{"compound": "Sn4SSe2Te", "space_group": "No. 6", "method": "SevenNet-0 (machine-learned potential)", "remark": "doubtful: it includes the strain energy of another functional's geometry", "heat of formation [eV atom⁻¹]": -0.4}